## K2PbNpS4 (P2/m)
r²SCAN+rVV10 results
formation energy: -1.50 eV per atom